| Compound | Space group | System | Method | Result |
|---|---|---|---|---|
| L12 Co3Ta | - | (111) plane strained biaxially by +2.4% | r²SCAN | computed band gap 0.00 eV |
| Ga3CuLa | Fmm2 | - | HSE | density of states within about 0.4 eV of the Fermi level 0.265 states/eV per atom |